First-principles data

With PBEsol, we obtain for Sc3IrO6 in R-3 (biaxial ε∥ = -1%, (0001) plane) a mean atomic volume of 11.5 Å³/atom.
Calculations on La4Pd3Rh in Cm (ordered Cm structure) with r2SCAN yield a mean atomic volume of 25.1 Å³/atom.